Simulation summary

According to DFT (PBEsol), CaInZn2 (Fm-3m) has a calculated bandgap energy of 0.00 eV.
According to SCAN+rVV10, Ti5Ir3 (P4/mmm) has a calculated bandgap energy of 0.00 eV.